Calculated properties

## SnSi5 in P3m1
LDA results
mean density of states in a window of roughly ±0.4 eV centred on EF: 0.107 states/eV per atom

## W3Mo in P4/mmm, neutral C interstitial, 32-atom cell
GGA-PBEsol results
mean density of states in a window of roughly ±0.4 eV centred on EF: 0.559 states/eV per atom

## Al9Pd13 in P-3m1
GGA-PBEsol results
mean density of states in a window of roughly ±0.4 eV centred on EF: 0.313 states/eV per atom

## InCo4Se8 in I-4m2, Te_Se center (3-fold site), 1 out of 16
HSE results
mean density of states in a window of roughly ±0.4 eV centred on EF: 0.261 states/eV per atom

## Ni4YAs2 in P4_2/mnm, neutral V_Y center, supercell size: 28 atoms
r²SCAN results
mean density of states in a window of roughly ±0.4 eV centred on EF: 0.777 states/eV per atom

## CdTa5S12 in P-62m, pair in the close arrangement
rVV10 results
mean density of states in a window of roughly ±0.4 eV centred on EF: 0.541 states/eV per atom

## NiAs-type scandium monotelluride, Sn_Sc center, 1 out of 24
HSE results
mean density of states in a window of roughly ±0.4 eV centred on EF: 0.527 states/eV per atom

## NbS in P-3m1, Hf substituting for Nb, 1 in 18
GGA-PBEsol results
mean density of states in a window of roughly ±0.4 eV centred on EF: 0.597 states/eV per atom

## A15 niobium-germanium
AM05 results
mean density of states in a window of roughly ±0.4 eV centred on EF: 1.116 states/eV per atom

## Hf2TaS4Te2 in P3m1, Se substituting for Te (next to 3 Ta), 1 in 8
r²SCAN+D3(BJ) results
mean density of states in a window of roughly ±0.4 eV centred on EF: 0.335 states/eV per atom

## Nb2TiK3O9 in P-3m1, neutral V_K center (site 2 of 2), supercell size: 30 atoms
rVV10 results
mean density of states in a window of roughly ±0.4 eV centred on EF: 0.464 states/eV per atom

## AgPt2 in I4_1/amd
r²SCAN results
remark: doubtful
mean density of states in a window of roughly ±0.4 eV centred on EF: 0.337 states/eV per atom